DFT results

crystal & space group & system & functional & remark & result \\
\hline
ordered Sn$_{0.5}$Si$_{0.5}$O$_2$ & C2, no. 5 & - & mBJ & - & direction-averaged hole mass m$_h$ (harmonic mean) 2.931 m_e \\
PtPdTe$_2$Se$_2$ & P3m1, no. 156 & neutral tellurium vacancy (next to 3 Pd), 24-atom supercell & PBEsol & - & N(E) within ~0.4 eV of E$_F$ 0.418 states/eV per atom \\
SnSb$_2$Se$_2$Te$_2$ & R3m, no. 160 & two-dimensional crystal, 1-layer & r²SCAN+rVV10 & - & direction-averaged hole mass m$_h$ (harmonic mean) 0.296 m_e \\
ordered Hf$_{0.2}$Zr$_{0.8}$O$_2$ & I4/m, no. 87 & - & MACE-MPA-0 (machine-learned potential) & - & wavenumber of the lowest-lying optical phonon at the Brillouin zone centre (negative if imaginary) 91.68 cm^-1 \\
ordered W$_{0.5}$Mo$_{0.5}$Se$_2$ & Pmma, no. 51 & two-dimensional crystal, 3-layer slab & optB88-vdW & - & direction-averaged hole mass m$_h$ (harmonic mean) 0.951 m_e \\
WHfMo2Se8 & Pmm2 & - & GFN1-xTB (tight binding) & doubtful: it relaxed to a cell whose proportions differ from the given one's by over 8% & bulk modulus K 44 GPa \\
Al$_2$Ga$_3$InP$_6$ & C2, no. 5 & - & PBEsol & doubtful & electron effective mass m* 0.37 m_e \\
WNbS$_2$Te$_2$ & - & substitutional tantalum on the niobium site in a sheet, dopant: Ta, 16.7% & PBEsol & doubtful & E$_{vac}$ − E$_F$ 4.9 eV \\